crystal, space group, system, theory, remark, result
abstraction reaction Zn(CH3)2 + Cl → Zn(CH2)(CH3) + HCl in the gas phase, -, -, CCSD(T)//ωB97X-D3(BJ), "the same calculation in ωB97M-V missed its lab check on activation energies; the saddle lies below the separated products; its basis overbinds saddles with such heavy atoms, so the barrier is probably too low", "activation enthalpy at 298 K (from separated reactants, doublet path) -15.9 kJ/mol"
diamond-cubic Ge, Fd-3m, "Sn substitutional adjacent to H in an interstitial position, exp. lattice, q = -1, C3v", RPBE, the cell may be too small, "bond length H-Ge (at the defect, 64-site cell, one k-point) 1.663 Å"
Si2N2O film on the Si(001) substrate, -, "Si atom (bonded to 1 O at 1.67 Å, 2 N at 1.73 to 1.77 Å and 1 Si at 2.36 Å; 1.3 Å from the defect's centre; 1.1 Å into the amorphous Si2N2O from the interface) at an O vacancy (charge 0; 0.5 Å into the amorphous Si2N2O from the interface) in a stack", r²SCAN ΔSCF on HSE06 geometries, atoms' shifts narrowly missed their lab check; one small model of the interface; the frozen core made Si's shifts 12% too large in test molecules; includes this model's interface dipole, core-level Si 2p binding-energy shift (relative to the mean line inside the Si without the defect) 2.36 eV
a-InGaZnO4 (6.9 OH/nm²), -, "surface O atom (bonded to Ga and In, and to Hf of the adsorbate; 0.4 Å below the adsorbate-free surface's top heavy atom) beside reacted Hf(NEtMe)4 (turned into C12H33HfN4 (with H from the slab, on Ga and O)), 0.43 nm⁻² coverage", r²SCAN ΔSCF on r²SCAN+rVV10 geometries, "its lab check passed, but had no case like this; one small patch, and a learned potential made the glass; the surface is metastable, as it has a lower form; other products may be lower", "core-level O 1s binding energy (from the vacuum level of the adsorbate-free surface, calibrated to one measured line) 534.54 eV; core-level O 1s binding-energy shift (relative to the substrate's own line) 0.00 eV; initial-state part of the O 1s shift (relative to the substrate's own line) -0.25 eV; final-state (screening) part of the O 1s shift (relative to the substrate's own line) 0.25 eV"